First-principles data

compound  system  theory  isotropic ¹H HFCC a_iso [MHz]  ¹H dipolar hyperfine coupling T (A∥ = a_iso + 2T) [MHz]  site spin magnetisation (Voronoi-cell integration) [electrons]
corundum (aluminum oxide)  complex formed by a Zn-on-Al substitution and an interstitial H atom, charge +2, spin 1, about C1 symmetry, nucleus: H with 1 O at 0.99 Å, part of the defect, 2.93 Å from the atom with the most spin  DFT-HSE06  -0.30  2.25  0.001